Task: estimate the PBE0-D4//rev-vdW-DF2 result for solid Zr(C13H14)(OMe)(Me) (C13H14 has SMILES CC(C)(c1ccc[cH-]1)c1ccc[cH-]1) (molecular crystal, space group P21/c, 4 formula units per primitive cell) (remark: the same calculation in rev-vdW-DF2 missed its lab check on differences between like compounds; melting and decomposition are ignored; this method overstates metal-organics' vapor pressures, on average over tenfold).
Answer: log10 of the vapor pressure in Pa (25 °C) 1.5, log10 of the vapor pressure in Pa (50 °C) 2.7, log10 of the vapor pressure in Pa (100 °C) 4.6, log10 of the vapor pressure in Pa (150 °C) 6.0 and sublimation temperature at a vapor pressure of 1 Torr 311 K

Q: What does r2SCAN-D4//rev-vdW-DF2 give for solid Zr2(acac)2(OiPr)6 (molecular crystal, space group P-1, 1 formula unit per primitive cell) (remark: the same calculation in rev-vdW-DF2 missed its lab check on differences between like compounds; melting and decomposition are ignored; this method overstates metal-organics' vapor pressures, on average over tenfold; the volume may be wrong, to judge by measurements)?
A: The log10 of the vapor pressure in Pa (25 °C) is -2.3 and the log10 of the vapor pressure in Pa (100 °C) is 2.7.

Task: estimate the r2SCAN+rVV10//rev-vdW-DF2 result for solid Sn(S2CNEt2)4 (molecular crystal, space group C2/c, 2 formula units per primitive cell) (remark: the same calculation in rev-vdW-DF2 missed its lab check on differences between like compounds; melting and decomposition are ignored).
Answer: log10 of the vapor pressure in Pa (25 °C) -22.4, log10 of the vapor pressure in Pa (325 °C) -0.1, log10 of the vapor pressure in Pa (375 °C) 1.6, log10 of the vapor pressure in Pa (425 °C) 3.0 and sublimation temperature at a vapor pressure of 1 Torr 666 K

Q: What does r2SCAN-D4//rev-vdW-DF2 give for solid Ti(C5H4tBu)(C5H7N2)Cl2 (C5H7N2 has SMILES Cc1cc(C)[n-]n1) (molecular crystal, space group P-1, 2 formula units per primitive cell) (remark: the same calculation in rev-vdW-DF2 missed its lab check on differences between like compounds; melting and decomposition are ignored; this method overstates metal-organics' vapor pressures, on average over tenfold)?
A: The log10 of the vapor pressure in Pa (25 °C) is -1.5, the log10 of the vapor pressure in Pa (100 °C) is 2.4, the log10 of the vapor pressure in Pa (150 °C) is 4.2, the log10 of the vapor pressure in Pa (200 °C) is 5.6 and the sublimation temperature at a vapor pressure of 1 Torr is 367 K.

Task: estimate the r2SCAN+rVV10//rev-vdW-DF2 result for solid Pb(C4H10NS)2 (C4H10NS has SMILES CN(C)CC[S-]) (molecular crystal, space group P212121, 4 formula units per primitive cell) (remark: the same calculation in rev-vdW-DF2 missed its lab check on differences between like compounds; melting and decomposition are ignored).
Answer: log10 of the vapor pressure in Pa (25 °C) -6.2, log10 of the vapor pressure in Pa (125 °C) -0.5, log10 of the vapor pressure in Pa (175 °C) 1.3, log10 of the vapor pressure in Pa (225 °C) 2.8 and sublimation temperature at a vapor pressure of 1 Torr 473 K

Q: What does r2SCAN+rVV10//rev-vdW-DF2 give for solid FePb2(hfac)6 (molecular crystal, space group P-1, 1 formula unit per primitive cell, an ordered model of a disordered crystal) (remark: the same calculation in rev-vdW-DF2 missed its lab check on differences between like compounds; melting and decomposition are ignored; a very soft mode may overstate the entropy and pressure)?
A: The log10 of the vapor pressure in Pa (25 °C) is -20.3, the log10 of the vapor pressure in Pa (175 °C) is -5.8, the log10 of the vapor pressure in Pa (225 °C) is -2.9, the log10 of the vapor pressure in Pa (275 °C) is -0.6 and the sublimation temperature at a vapor pressure of 1 Torr is 622 K.

Q: What does PBE0-D4//rev-vdW-DF2 give for solid Sn(C7H11N2)2 (C7H11N2 has SMILES CN(C)Cc1ccc[n-]1) (molecular crystal, space group P21/c, 4 formula units per primitive cell) (remark: the same calculation in rev-vdW-DF2 missed its lab check on differences between like compounds; melting and decomposition are ignored; this method overstates metal-organics' vapor pressures, on average over tenfold)?
A: The log10 of the vapor pressure in Pa (25 °C) is -4.0, the log10 of the vapor pressure in Pa (125 °C) is 1.1, the log10 of the vapor pressure in Pa (175 °C) is 2.8, the log10 of the vapor pressure in Pa (225 °C) is 4.1 and the sublimation temperature at a vapor pressure of 1 Torr is 427 K.

Q: What does rev-vdW-DF2 give for solid Ga2(C11H23NO3)2(Me)2 (C11H23NO3 has SMILES COCCN(CC(C)(C)[O-])CC(C)(C)[O-]) (molecular crystal, space group P-1, 1 formula unit per primitive cell, hypothetical packing copied from the Al analogue) (remark: this method missed its lab check on differences between like compounds; melting and decomposition are ignored; this method overstates metal-organics' vapor pressures, on average over tenfold; this functional's sublimation energies depend on the pseudopotentials)?
A: The log10 of the vapor pressure in Pa (25 °C) is -9.0, the log10 of the vapor pressure in Pa (175 °C) is 0.0, the log10 of the vapor pressure in Pa (225 °C) is 1.9, the log10 of the vapor pressure in Pa (275 °C) is 3.4 and the sublimation temperature at a vapor pressure of 1 Torr is 506 K.